## hydroxylated m-HfO2(-111) with terminal and bridging OH coverages of 2.3 and 2.3 nm⁻², surface Hf atom (bonded to 7 O, and to F of the adsorbate; 1.9 Å below the adsorbate-free surface's top heavy atom) beside reacted ClF3 (split into ClF2 (on Hf) and F (on Hf)), coverage = 0.76/nm2
r2SCAN on r2SCAN+rVV10 geometries results
remark: other products may be lower
Bader charge of Hf (ground state): 2.67 e
Bader charge of Hf (with the core hole, counting its charge): 2.80 e

## gas-phase reaction TaF5 + H2S → TaF4(SH) + HF
PBE0-D3(BJ) results
remark: not checked against measurements
reaction enthalpy at 298 K: 59.0 kJ/mol
reaction entropy at 298 K and 1 bar: 1 J/(mol K)

## α-cristobalite SiO2(101) with 2.4 OSiMe3 and 2.4 OH per nm², C atom (bonded to H, O and 2 C) of intact adsorbed AlMe2(OiPr), coverage 0.61 per nm²
r2SCAN+rVV10 results
remark: one of several forms of this termination
bond length C-H: 1.10 Å
bond length C-O: 1.41 Å
bond length C-C: 1.52 Å
height above the adsorbate-free surface's top heavy atom: -0.1 Å

## vapor-phase conversion of BCl3 and Si2H6 into BHCl2 and SiH3SiH2Cl by exchange of ligands
CCSD(T)//ωB97X-D3(BJ) results
remark: not checked against measurements
activation enthalpy at 298 K (from separated reactants, singlet path): 101.8 kJ/mol